r2SCAN gives an O atom (bonded to 2 Ga and 1 Zn; 3.32 Å from the defect) at an O vacancy (charge +2; the missing O was bonded to 2 In and 1 Zn; nearest metals In at 2.0 Å, In at 2.1 Å, Zn at 2.3 Å, Ga at 3.1 Å and Zn at 3.2 Å) in low-density non-crystalline InGaZnO₄ (mass density 5.24 g/cm³) (remark: not checked against measurements; a learned potential made the glass; includes a lasting rearrangement of the glass; without the cell's charged background, about 0.2 eV higher per unit of positive charge; with the core hole its sign may differ) a ΔEB(O 1s, initial state) with respect to the pristine-film O average of 0.26 eV and an O 1s binding energy shift in the initial-state approximation, relative to the same atom without the defect of 0.24 eV.